α-cristobalite SiO2(101) with 4.9 single silanols per nm², band of the rock of CH3 bonded to C (mixed with the Hf-N stretch of N bonded to two C and Hf; symmetric N-C stretch of CH2 bonded to C and N; the 5th highest in wavenumber of 7 such; one mode per cell) at the reacting site after the step O-H* + Hf(NEt2)4 → O-Hf(NEt2)3* + HNEt2, 1.6 nm² cell
functional: r2SCAN+rVV10
remark: the product may have lower forms
share of the named motion in the band: 29 %